Computed values

At the sX-LDA level, Rb2NaZrOF5 (I4mm) shows a cell volume per atom of 15.3 Å^3/atom.

At the B3PW91 level, CsRb3Se2 (No. 115) shows a cell volume per atom of 46.2 Å^3/atom.

According to SCAN+rVV10, CsKLiP (R3m) (remark: doubtful: it relaxed to a cell whose proportions differ from the given one's by over 8%) has a cell volume per atom of 34.1 Å^3/atom.

According to HSE06 hybrid DFT, Zr2CdN (No. 63) has a cell volume per atom of 16.9 Å^3/atom.